First-principles data

Task: estimate the rev-vdW-DF2 result for intermetallic Y3Au2Ag3 (space group P-62m, hexagonal).
Answer: density of states within about 0.2 eV of the Fermi level 0.620 states/eV per atom

Task: estimate the HSE12s result for a (110) slab of barium platinum arsenide (BaPt3As) (space group Cmcm, orthorhombic) (10.9 Å slab).
Answer: density of states within about 0.2 eV of the Fermi level 0.311 states/eV per atom

Task: estimate the r2SCAN+D3(BJ) result for the (100) surface of Sc5SiS5 (space group C2/m) (5.5 Å film).
Answer: density of states within about 0.2 eV of the Fermi level 0.258 states/eV per atom

Task: estimate the r2SCAN+SOC result for a (11-20) slab of intermetallic BaMgPdAl (space group R3m, rhombohedral) (4.5 Å slab).
Answer: density of states within about 0.2 eV of the Fermi level 0.985 states/eV per atom

Q: What does PBEsol give for a (010) slab of ruthenium silicide (Ru2Si) (space group Pnma, orthorhombic) (4.0 Å slab)?
A: The density of states within about 0.2 eV of the Fermi level is 0.874 states/eV per atom.

Q: What does r2SCAN give for the (110) surface of Pd3AuZn4 (space group P4/mmm) (8.2 Å film) (remark: doubtful)?
A: The density of states within about 0.2 eV of the Fermi level is 0.440 states/eV per atom.

Task: estimate the HSE06 result for a (10-10) slab of intermetallic Ca2MgRh3 (space group P6_3/mmc, hexagonal) (4.7 Å slab).
Answer: density of states within about 0.2 eV of the Fermi level 0.594 states/eV per atom

Task: estimate the PBEsol result for intermetallic Sr2ZnAl3 (space group Cm, monoclinic).
Answer: density of states within about 0.2 eV of the Fermi level 0.430 states/eV per atom, shear modulus (Hill average) 33.40 GPa, Young's modulus (Hill average) 80.79 GPa, Poisson's ratio (Hill average) 0.209, longitudinal speed of sound in a polycrystal 4.935 km/s and transverse speed of sound in a polycrystal 2.992 km/s

Q: What does rMS-RPBEl give for intermetallic Mg3RuRh2Sn3 (space group P-62m, hexagonal) (remark: doubtful)?
A: The density of states within about 0.2 eV of the Fermi level is 0.422 states/eV per atom.

Q: What does HSE06 give for a (010) slab of intermetallic Sr2Cu (space group C2/m, monoclinic) (6.4 Å slab) (remark: doubtful)?
A: The density of states within about 0.2 eV of the Fermi level is 0.621 states/eV per atom.

Q: What does PBEsol+SOC give for a (110) slab of neodymium chromate(V) (space group I4_1/amd, tetragonal) (5.1 Å slab)?
A: The density of states within about 0.2 eV of the Fermi level is 0.923 states/eV per atom, the largest spin moment on one atom is 2.932 μB and the largest orbital moment on one atom, in size is 1.889 μB.

Q: What does r2SCAN give for a (11-20) slab of intermetallic SrMgAg2Zn2 (space group P-3m1, trigonal) (4.5 Å slab) (remark: doubtful)?
A: The density of states within about 0.2 eV of the Fermi level is 0.588 states/eV per atom.

Task: estimate the v2-sregTM result for a (0001)-oriented slab of intermetallic Zr3In (about 10 Å thick, with tin in place of the outermost indium).
Answer: density of states within about 0.2 eV of the Fermi level 1.282 states/eV per atom

Q: What does HSE06 give for Ti3GeC (space group Cmcm)?
A: The density of states within about 0.2 eV of the Fermi level is 0.467 states/eV per atom.

Task: estimate the WC result for a (110) slab of intermetallic TiVMoPt (space group F-43m, cubic) (8.7 Å slab).
Answer: density of states within about 0.2 eV of the Fermi level 0.983 states/eV per atom

Q: What does r2SCAN give for intermetallic CaSc2Pd2 (space group P4/mbm, tetragonal) (remark: doubtful)?
A: The density of states within about 0.2 eV of the Fermi level is 0.709 states/eV per atom.